First-principles data

Within r²SCAN, bcc Mo Σ5 (210)[001] symmetrical tilt grain boundary with Al impurity (most stable site, solute coverage of 1 atom per 0.89 nm²) is found to have a shortest Al–Mo interatomic distance involving the solute of 2.55 Å, a Bader charge of solute Al of 1.36 e and a Voronoi volume of the Al solute of 15.1 Å^3.